Calculations on B1 CdS with r2SCAN yield an incompressibility of 82 GPa. In the lab, CdS (wurtzite, P63mc) shows a bulk modulus of 62 GPa (298 K).

With r2SCAN, we obtain for LaThCo4 (Pmmm) an incompressibility of 100 GPa.